| compound | space group | system | theory | shortest B–P bond length, q = 0 [Å] | magnitude of the B displacement from its lattice site for defect charge 0 [Å] |
|---|---|---|---|---|---|
| Ga3AlP4 | P-43m | B incorporated on the Ga sublattice, ordered alloy | DFT (r2SCAN) | 2.06 | 0.01 |